Computed values

Mg2ZrTiO6 (R3), 1 + 1 superlattice | r²SCAN (remark: doubtful) | hole mass (harmonic mean over directions) 3.015 m_e
wurtzite GaP (P6_3mc) | r²SCAN+rVV10 | hole mass (harmonic mean over directions) 0.285 m_e [measured: GaP (phase not stated): hole mass = 0.6 m_e (4 K)]
CuInBr4 (I-4) | GGA-PBEsol | hole mass (harmonic mean over directions) 1.562 m_e
Be4CoAl (F-43m) | r²SCAN | hole mass (harmonic mean over directions) 0.339 m_e | median energy of the optical transitions 2.406 eV
RbZnP (P6_3/mmc) | rMS-RPBEl | hole mass (harmonic mean over directions) 0.195 m_e
MgPbP2 (I-42d) | TASK | hole mass (harmonic mean over directions) 0.314 m_e
delafossite AgAlO2 (R-3m) | LDA (remark: doubtful) | hole mass (harmonic mean over directions) 1.194 m_e
NaLiTa2O6 (R3), 2 + 2 superlattice | WC (remark: doubtful) | hole mass (harmonic mean over directions) 5.138 m_e
LiNaTaNbSe6 (Amm2), 2 + 2 superlattice | r²SCAN | hole mass (harmonic mean over directions) 0.873 m_e
LaYZn2As2O2 (P4mm), 1 + 1 superlattice | GGA-PBEsol | hole mass (harmonic mean over directions) 0.305 m_e | median energy of the optical transitions 3.865 eV
Na2SiO3 (Cmc21) | GGA-PBEsol (remark: doubtful) | hole mass (harmonic mean over directions) 3.199 m_e
Cs2Au2TeSe (C2/m), 2 + 2 superlattice | mTASK | hole mass (harmonic mean over directions) 0.986 m_e